DFT results

formula; symmetry; system; functional; remark; result; observed
monoclinic B8 Fe1 Mn1; C2/m; -; PBE+rVV10L; doubtful: it includes the strain energy of another functional's geometry; formation energy from the elements -0.23 eV atom⁻¹; -
rhombohedral C4 Ge1 Si4 Sn1; R3m; +0.8% biaxial strain in the (0001) plane; DFT-PBE; -; strain perpendicular to the (0001) plane -0.287 %; -
monoclinic Ba2 Cr1 O9 P2; P2_1/m; -; PBE+U; -; maximum local spin moment 2.240 Bohr magnetons; -
orthorhombic ordered Sn0.5Si0.5O2; Cmmm; +0.75% biaxial strain in the (001) plane; PET-OMat-S (machine-learned potential); -; "energy relative to the unstrained structure 1.277 meV atom⁻¹; ⟨σ_∥⟩ (tension positive) 2.645 GPa"; -
tetragonal ordered In0.5Ga0.5Se; P4/ncc; -; DFT-PBEsol; doubtful: it includes the strain energy of another functional's geometry; relative energy E_rel (reference: Cm structure) 3.02 meV atom⁻¹; -
monoclinic N2 O1 Zr2; Pm; -; DFT-PBEsol; -; formation energy from the elements -2.21 eV atom⁻¹; -
orthorhombic ordered AlAs0.5Sb0.5; C222; -3% uniaxial strain along [100]; DFT-PBEsol; -; "first-shell Sb bond distance (max.) 2.651 Å; mean transverse strain ε_trans 1.043 %"; -
orthorhombic ordered Sn0.5Ge0.5O; Cmc2_1; -; rev-vdW-DF2; -; theoretical minimum direct energy gap 2.148 eV; -
hexagonal N6 Nb5; P6_3/mcm; -; PET-OMat-S (machine-learned potential); -; formation energy from the elements -1.05 eV atom⁻¹; -
CsLiTa2O6; Fm-3m; -; DFT-PBE; doubtful; harmonic mean of the directional hole effective masses 1.538 m_0; -
rhombohedral Ga1 O3 Sc1; R32; +2% biaxial strain in the (0001) plane, other dimensions held; DFT-PBE; -; "average nearest-neighbor distance ⟨d_NN⟩ 2.047 Å; shortest bond length from Sc to its first coordination sphere 2.073 Å; first-shell Sc bond distance (max.) 2.252 Å"; -
rhombohedral ordered AlP0.5As0.5; R3m; -1.2% biaxial strain in the (0001) plane; DFT-r2SCAN; -; volume per atom 21.3 Å^3/atom; -
trigonal C6 Ta5 Zr1; P-3m1; -; DFT-r2SCAN; -; volume per atom 11.4 Å^3/atom; -
trigonal Hf1 N3 Nb1 Ti1; P3m1; -1.6% biaxial strain in the (0001) plane; optB88-vdW; -; volume per atom 10.5 Å^3/atom; -
L12 NiAu3; -; +1.5% uniaxial strain along [110]; DFT-PBE; doubtful; "electronic density of states near the Fermi level (within about 0.2 eV) 0.628 states/eV per atom; mean magnitude of the group velocity on the Fermi surface 4.989 10⁵ m/s"; -
tetragonal I2 Sn1; P4_2/mnm; -; DFT-PBE; -; "length of lattice vector a 7.620 Å; c-axis lattice parameter 4.707 Å; ρ 4.527 g/cm³; average nearest-neighbor distance ⟨d_NN⟩ 3.202 Å"; I2 Sn1 (C2/m): density = 5.28 g/cm³ (298 K)
tetragonal Al2 Rh1 Ru3 Ti2; P4/mmm; +1% biaxial strain in the (001) plane; DFT-PBEsol; -; "electronic density of states near the Fermi level (within about 0.2 eV) 0.359 states/eV per atom; energy relative to the unstrained structure 3.192 meV atom⁻¹; ⟨σ_∥⟩ (tension positive) 4.253 GPa"; -
B2 TiCo; -; -; WC; -; "electronic density of states near the Fermi level (within about 0.2 eV) 0.984 states/eV per atom; mean magnitude of the group velocity on the Fermi surface 3.231 10⁵ m/s; DOS spin polarization near E_F 28.89 %; maximum local spin moment 0.865 Bohr magnetons"; -
monoclinic Al8 Cu2 Pt1 Ru1; C2; +1% biaxial strain in the (001) plane; DFT-PBE; -; "first-shell Cu bond distance (max.) 2.658 Å; strain perpendicular to the (001) plane -1.261 %"; -
rhombohedral ordered In0.6Ga0.4As; R3m; -; DFT-PBEsol; -; volume per atom 26.0 Å^3/atom; -
rhombohedral Fe3 O6 Te1; R3; -; DFT-PBEsol; -; "electronic density of states near the Fermi level (within about 0.2 eV) 0.701 states/eV per atom; DOS spin polarization near E_F -45.54 %; maximum local spin moment 3.556 Bohr magnetons"; -
hexagonal Mg1 Pb1 S2; P-6m2; -; rVV10; doubtful; electronic density of states near the Fermi level (within about 0.2 eV) 0.240 states/eV per atom; -
hexagonal Fe4 Nb1 Sc1; P-6m2; -; revPBE; -; theoretical electronic band gap 0.00 eV; -
tetragonal O6 Re1 W1; P4/mmm; -; LAK; -; electronic density of states near the Fermi level (within about 0.2 eV) 0.177 states/eV per atom; -
orthorhombic ordered NbAs0.5P0.5; Imm2; -; PET-OMat-S (machine-learned potential); -; "Voigt–Reuss–Hill shear modulus 95.28 GPa; Young's modulus (Voigt–Reuss–Hill average) 241.2 GPa"; -
InSe; Pnnm; on the lattice of InS; DFT-PBEsol; -; "average nearest-neighbor distance ⟨d_NN⟩ 2.591 Å; avg. NN distance at the Se site (3 neighbors) 2.654 Å"; -
tetragonal Cd2 Zn1; I4/mcm; -; PET-OMAD-S (machine-learned potential); -; wavenumber of the lowest-lying optical phonon at the Brillouin zone centre (negative if imaginary) 48.96 cm^-1; -
NaCl-type SnSe; -; -; SevenNet-0 (machine-learned potential); doubtful: it includes the strain energy of another functional's geometry; formation energy from the elements -0.44 eV atom⁻¹; SnSe (Pnma): formation enthalpy = -88.7 kJ/mol
orthorhombic Br2 F2 Ti1; Cmmm; +0.8% biaxial strain in the (010) plane; optB88-vdW; -; theoretical minimum direct energy gap 0.573 eV; -
cubic As1 Au1 Ca2; Fm-3m; -; DFT-PBEsol; -; wavenumber of the lowest-lying optical phonon at the Brillouin zone centre (negative if imaginary) 64.24 cm^-1; -
tetragonal Co2 Rh1 Ta1; P4/mmm; +0.75% biaxial strain in the (100) plane; DFT-PBEsol; -; wavenumber of the lowest-lying optical phonon at the Brillouin zone centre (negative if imaginary) 133.7 cm^-1; -
tetragonal As1 Mn1 V1; P4/nmm; +1.5% biaxial strain in the (100) plane; DFT-PBEsol; doubtful: the cells may differ in a second way, such as a distortion that only some of them made, so their differences needn't come from the stated change; "ρ 7.422 g/cm³; average nearest-neighbor distance ⟨d_NN⟩ 2.467 Å; shortest bond length from V to its first coordination sphere 2.505 Å; first-shell V bond distance (max.) 2.816 Å; strain perpendicular to the (100) plane -2.797 %"; -